Computed values

intermetallic Fe₂PtNi₅ in Pbam by DFT (r2SCAN) -> mass density 10.78 g/cm³, mean nearest-neighbour (NN) spacing 2.474 angstrom, lattice parameter along the a axis 5.093 angstrom, unit cell dimension b 10.16 angstrom, c-axis length 3.573 angstrom, average distance d_avg from Pt to the 12 nearest atoms 2.572 angstrom
intermetallic MgScGa in F-43m, (110) surface plane, film thickness 9.0 Å by DFT (LDA) -> E_vac − E_VBM 4.04 eV
titanium platinum selenide TiPt₄Se₁₀ in P-3m1 by GFN1-xTB (tight binding) -> density of states within about 0.4 eV of the Fermi energy 0.629 states/eV per atom
TaNb2Si2 in P4/mbm by optB88-vdW -> density of states within about 0.2 eV of the Fermi energy 0.603 states/eV per atom
GaSb (gallium antimonide) in P4₂/mnm, neutral V_Sb center, 32-atom supercell, Ga-rich conditions by DFT (LDA) (remark: doubtful: it includes the strain energy of another functional's geometry) -> formation enthalpy 2.63 eV
intermetallic CuGaAl in P4/nmm, (100) surface plane, film thickness 10.2 Å by r²SCAN+D3(BJ) -> E_surf 1.50 J m⁻²
TiFe2Al5 in I4/mmm, (100) surface, 3.9 Å film by hybrid DFT (HSE06) -> spin polarization near the Fermi level 11.43 %, maximum site-projected spin moment 2.867 μ_B
ordered In₀.₅Al₀.₅S in P-1 by hybrid DFT (HSE06) -> theoretical E_g 1.42 eV
ordered Sc₂S₂.₅Se₀.₅ in C2/m, Ca_Sc center (next to 5 S and 1 Se), doped with 4.17% calcium by DFT (LDA) -> theoretical occupied-unoccupied gap 0.000 eV
potassium sodium gold arsenide K₃NaAu₂As₂ in Pm by DFT-PBEsol -> enthalpy of formation -0.46 eV atom⁻¹
Nb2IrPdSi2 in Pmc21 by MACE-MPA-0 (machine-learned potential) -> enthalpy of formation -0.77 eV atom⁻¹
niobium manganese germanide Nb₂Mn₃Ge in R-3m, Ta_Nb center, doped with 12.5% tantalum by DFT-PBEsol -> lattice parameter along the a axis 4.816 angstrom, c-axis length 11.96 angstrom, average of the 16 shortest interatomic distances from the doping site 2.865 angstrom, per-atom volume change ΔV/V_0 -0.058 %
SrMgAg2Zn2 in P-3m1 by PET-MAD-S 1.6 (machine-learned potential) -> B_0 49 GPa
La2Pd4AuAl3 in P-4m2, neutral Al-on-La antisite, 40-atom cell by hybrid DFT (HSE06) -> density of states within about 0.4 eV of the Fermi energy 0.476 states/eV per atom
calcium tin sulfide Ca₂SnS₄ in Pbam, (100) surface plane, film thickness 7.0 Å by r²SCAN+D3(BJ) -> electron affinity 4.19 eV
sodium rhodium fluoride NaRhF₆ in Fm-3m, (001) surface plane, film thickness 8.3 Å by hybrid DFT (HSE06) -> E_vac − E_VBM 9.55 eV
Se1 Sn1 Te1 Zn1 in P6₃mc, 2D sheet, layer count 1 by rVV10 -> cleavage energy 0.37 J m⁻²
ordered InP₀.₅Sb₀.₅ in I-42d, (110) surface plane, film thickness 6.6 Å by HISS (remark: doubtful: it includes the strain energy of another functional's geometry) -> E_surf 0.63 J m⁻²
intermetallic Au₄CuGa in Cmmm, (010) surface plane, film thickness 5.4 Å by r²SCAN+D3(BJ)-ATM -> E_surf 1.09 J m⁻²
Tl2CdSe2 in Pbam by PET-MAD-S 1.6 (machine-learned potential) -> enthalpy of formation -0.43 eV atom⁻¹
intermetallic Pd₄Au₄Bi in I4/mmm, (100) surface plane, film thickness 8.7 Å by r²SCAN+SOC -> density of states within about 0.2 eV of the Fermi energy 0.529 states/eV per atom
Pd8 S1 Si2 in C2/m, (110) surface plane, film thickness 7.6 Å by hybrid DFT (HSE06) (remark: doubtful: the cells may differ in a second way, such as a distortion that only some of them made, so their differences needn't come from the stated change) -> density of states within about 0.2 eV of the Fermi energy 0.311 states/eV per atom
calcium magnesium platinum silicide Ca₂MgPt₄Si₃ in P-4m2, neutral Si_Pt center (site 2 of 3), supercell size: 30 atoms by r²SCAN+rVV10 -> density of states within about 0.4 eV of the Fermi energy 0.441 states/eV per atom
La2CoAg in P21/m, (010) surface, 11.1 Å film by mBEEF -> density of states within about 0.2 eV of the Fermi energy 0.896 states/eV per atom